* Al-doped (21-31) twin boundary in hcp Ru, substituting for Ru, 3.21 solute atoms per nm²: PBEsol + Landauer transport (remark: the same calculation in r2SCAN missed its lab check on pure metals' clean boundaries; may not be converged) ΔγGB (specific resistance change from the clean GB) 0.177 fΩ m², resistance-area product 0.943 fΩ m², mean electron reflectivity 58.7 %, area-normalized Landauer conductance 0.6223 ×10¹⁵ S/m²
* S substituting for Al at the Σ7 (321)[-111] symmetric tilt grain boundary in CsCl-type NiAl, 3.26 solute atoms per nm²: r2SCAN + Landauer transport (remark: this method missed its lab check on pure metals' clean boundaries; the solute changed the boundary's structure; may not be converged) ΔγGB (specific resistance change from the clean GB) 0.016 fΩ m², resistance-area product 0.756 fΩ m², mean electron reflectivity 44.1 %, area-normalized Landauer conductance 0.5840 ×10¹⁵ S/m²
* F at the asymmetric 35.4° grain boundary (1 -4 1)/(-11 -4 5) (Σ27) in L12 Al3Sc, lowest arrangement found, 1.88 solute atoms per nm²: r2SCAN + Landauer transport (remark: this method missed its lab check on pure metals' clean boundaries; the solute changed the boundary's structure) ΔγGB (specific resistance change from the clean GB) 0.202 fΩ m², resistance-area product 1.97 fΩ m², average probability that an electron coming from the (1 -4 1) grain is reflected 53.4 %, average probability that an electron coming from the (-11 -4 5) grain is reflected 52.4 %, area-normalized Landauer conductance 0.2688 ×10¹⁵ S/m²
* fluorine impurity at the Σ5 (210)[001] symmetric tilt boundary in fcc iridium, substituting for Ir, 6.05 solute atoms per nm²: PBEsol + Landauer transport (remark: the same calculation in r2SCAN missed its lab check on pure metals' clean boundaries; the solute changed the boundary's structure) ΔγGB (specific resistance change from the clean GB) 0.305 fΩ m², resistance-area product 0.755 fΩ m², mean electron reflectivity 60.9 %, area-normalized Landauer conductance 0.8067 ×10¹⁵ S/m²
* phosphorus at a Σ5 (001) twist grain boundary in face-centered cubic copper, substituting for Cu, 1.56 solute atoms per nm²: LAK + Landauer transport (remark: the same calculation in r2SCAN missed its lab check on pure metals' clean boundaries; the solute changed the boundary's structure; may not be converged) ΔγGB (specific resistance change from the clean GB) 0.163 fΩ m², resistance-area product 0.319 fΩ m², mean electron reflectivity 26.0 %, area-normalized Landauer conductance 0.8165 ×10¹⁵ S/m²
* chlorine as an impurity at the Σ = 11 (332) symmetrical tilt boundary about [1-10] in b.c.c. molybdenum, interstitial, 4.3 solute atoms per nm²: r2SCAN + Landauer transport (remark: this method missed its lab check on pure metals' clean boundaries; may not be converged) ΔγGB (specific resistance change from the clean GB) 0.101 fΩ m², resistance-area product 1.02 fΩ m², mean electron reflectivity 55.0 %, area-normalized Landauer conductance 0.5418 ×10¹⁵ S/m²
* S substituting for Ti at the (101) twin boundary in C54 TiSi2, 1.24 solute atoms per nm², with a the shortest axis and c the longest: PBEsol + Landauer transport (remark: the same calculation in r2SCAN missed its lab check on pure metals' clean boundaries; may not be converged) ΔγGB (specific resistance change from the clean GB) 0.487 fΩ m², resistance-area product 1.46 fΩ m², mean electron reflectivity 48.4 %, area-normalized Landauer conductance 0.3320 ×10¹⁵ S/m²
* C occupying an interstitial site at the CsCl-type RuAl Σ5 (210)/[001] symmetric tilt grain boundary, 2.51 solute atoms per nm²: LAK + Landauer transport (remark: the same calculation in r2SCAN missed its lab check on pure metals' clean boundaries; may not be converged) ΔγGB (specific resistance change from the clean GB) 0.2 fΩ m², resistance-area product 2.15 fΩ m², mean electron reflectivity 74.1 %, area-normalized Landauer conductance 0.3447 ×10¹⁵ S/m²
* Ni at the Σ5 (310)[001] symmetric tilt grain boundary in fcc Rh, substituting for Rh, 1.09 solute atoms per nm²: LDA + Landauer transport (remark: the same calculation in r2SCAN missed its lab check on pure metals' clean boundaries; what a magnetic solute adds depends strongly on the functional; the functionals differ on the solute's moment; may not be converged; its magnetic state is unsure) ΔγGB (specific resistance change from the clean GB) -0.008 fΩ m², resistance-area product 0.534 fΩ m², mean electron reflectivity 55.7 %, area-normalized Landauer conductance 1.043 ×10¹⁵ S/m²
* Ni-on-Mo substitutional defect at a C11b MoSi₂ (112)/[1-10] symmetric tilt boundary, 2.44 solute atoms per nm²: r2SCAN + Landauer transport (remark: this method missed its lab check on pure metals' clean boundaries; may not be converged; sensitive to the cell, as the crystal has few channels) ΔγGB (specific resistance change from the clean GB) 18.4 fΩ m², resistance-area product 33.2 fΩ m², mean electron reflectivity 81.2 %, area-normalized Landauer conductance 0.02445 ×10¹⁵ S/m²
* fluorite CoSi₂ Σ11 (113)[1-10] symmetric tilt boundary with S replacing Si, 1.07 solute atoms per nm²: PBEsol + Landauer transport (remark: the same calculation in r2SCAN missed its lab check on pure metals' clean boundaries; may not be converged) ΔγGB (specific resistance change from the clean GB) 0.32 fΩ m², resistance-area product 2.19 fΩ m², mean electron reflectivity 63.9 %, area-normalized Landauer conductance 0.2923 ×10¹⁵ S/m²
* Cl-doped bcc W Σ75 (3 -4 0)/(2 -11 10) 52.2° asymmetric GB, lowest arrangement found, 2.66 solute atoms per nm²: r2SCAN + Landauer transport (remark: this method missed its lab check on pure metals' clean boundaries; the solute changed the boundary's structure) ΔγGB (specific resistance change from the clean GB) 0.052 fΩ m², resistance-area product 1.68 fΩ m², average probability that an electron coming from the (3 -4 0) grain is reflected 57.6 %, average probability that an electron coming from the (2 -11 10) grain is reflected 58.0 %, area-normalized Landauer conductance 0.3444 ×10¹⁵ S/m²